Calculated properties

Within PBEsol, Zr2NbAu (space group P4/mmm, #123) is found to have a lowest optical phonon at the zone centre (negative if imaginary) of 103.4 cm⁻¹. Re3MoO12 (space group Pmmm) was studied in r²SCAN, where its density of states within about 0.4 eV of the Fermi level equals 0.207 states/eV per atom. A sheet of ScBi2SbSe6 (space group Cm, #8) (2-layer slab) was studied in LDA (remark: doubtful), where its ionization energy equals 5.92 eV. Within HSE06, the (100) surface of KNaGdTaO5 (space group P4/nmm) (11.3 Å film) is found to have an ionization energy of 4.88 eV.